corundum (aluminum oxide), carbon-chlorine pair (C(Al)–Cl(O)), charge +1, spin 1/2, about C1 symmetry, nucleus: Al with 6 O at 1.85 to 2.17 Å, 2.8 Å from the atom with the most spin by DD-PBE0 on HSE06 geometries → ²⁷Al quadrupolar coupling constant 6.85 MHz, spin density integrated over the atom's Voronoi cell 0.003 electrons
AlN (aluminum nitride), calcium-scandium pair (Ca(Al)–Sc(Al)), charge +1, spin 1, about Cs symmetry, nucleus: Al with 4 N at 1.85 to 1.91 Å, 1.91 Å from the atom with the most spin, mean of 2 alike by r2SCAN on HSE06 geometries → ²⁷Al quadrupolar coupling constant 5.79 MHz, spin density integrated over the atom's Voronoi cell -0.006 electrons